DFT results

compound; space group; system; functional; remark; result
C; Fd-3m; vanadium (V, which isn't a vacancy) on C's site, net spin 0 μB at charge +1 and 1 μB at charge 0; HISS; -; "configuration-coordinate difference ΔQ between the q = +1 and q = 0 equilibrium geometries 3.93 amu^½ Å; maximum displacement of any atom between the q = +1 and q = 0 geometries 0.52 Å"
β-Si₃N₄; -; P_Si-P_Si associate, spin state with total moment 0 μB for defect charge 0 and 1 μB for defect charge -1; r2SCAN; "it has rearranged away from the named sites; one charge is never the lowest (negative U)"; "configuration-coordinate difference ΔQ between the q = 0 and q = -1 equilibrium geometries 2.78 amu^½ Å; maximum displacement of any atom between the q = 0 and q = -1 geometries 0.42 Å"